Computed values

Task: estimate the r2SCAN meta-GGA result for Sc-substituted InGaZnO4 (R3m, 11.1% of the In sublattice, 1.4×10²¹ cm⁻³) (crystal with Ga and Zn in separate layers, periodic array of neutral dopants, at the undoped r2SCAN lattice, no spin-orbit coupling) (remark: not checked against measurements).
Answer: mean energy of the Sc d level in the conduction band (above the valence band edge) 5.00 eV, bottom of the Sc d level in the conduction band (above the valence band edge) 4.71 eV, top of the Sc d level in the conduction band (above the valence band edge) 5.43 eV, filling of the Sc d level in the conduction band 0.0 % and share on Sc of the Sc d level in the conduction band 60 %

Q: What does r2SCAN meta-GGA give for GaSb (F-43m) with Sc on 3.12% of the Ga sites (5.5×10²⁰ cm⁻³) (periodic array of neutral dopants, at the undoped r2SCAN+rVV10 lattice, no spin-orbit coupling) (remark: not checked against measurements)?
A: The mean energy of the Sc d level in the conduction band (above the valence band edge) is 1.39 eV, the bottom of the Sc d level in the conduction band (above the valence band edge) is 0.95 eV, the top of the Sc d level in the conduction band (above the valence band edge) is 2.16 eV, the filling of the Sc d level in the conduction band is 0.0 % and the share on Sc of the Sc d level in the conduction band is 44 %.

Task: estimate the r2SCAN meta-GGA result for the P63mc phase of AlN incorporating 1.3×10²¹ Sc atoms per cm³ in place of 2.78% of its Al atoms (periodic array of neutral dopants, at the undoped r2SCAN lattice, no spin-orbit coupling) (remark: not checked against measurements).
Answer: mean energy of the Sc d level in the conduction band (above the valence band edge) 5.53 eV, bottom of the Sc d level in the conduction band (above the valence band edge) 5.19 eV, top of the Sc d level in the conduction band (above the valence band edge) 6.20 eV, filling of the Sc d level in the conduction band 0.0 % and share on Sc of the Sc d level in the conduction band 67 %